[r2SCAN on HSE06 geometries] diamond cubic Si [Fd-3m], Rh on Si's site, charge 0, spin 1/2, about C3v symmetry, nucleus: Si with 4 Si at 2.35 to 2.36 Å, 5.88 Å from the atom with the most spin, mean of 3 alike (remark: sensitive to the k-mesh): Voronoi spin population of the atom = 0.011 electrons